Calculated properties

Formula & Symmetry & Case & Method & Result \\
\hline
WRu3 & Cmmm, orthorhombic & using the WMo3 cell parameters & PET-MAD-S 1.6 (machine-learned potential) & lowest optical phonon at the zone centre (negative if imaginary) -186.5 cm⁻¹ \\
LuScS2F2 & Imma & - & r2SCAN meta-GGA & volume 15 Å³/atom \\
Hg3PClI2 & Pm, monoclinic & - & DFT-LDA & formation energy -0.5 eV/atom \\
CrHfAs2 & P-3m1, trigonal & (0001) plane strained biaxially by -1% & PBEsol+DMFT & largest lasting moment of a d shell in the paramagnet 3.242 μB; largest instantaneous moment of a d shell 3.500 μB \\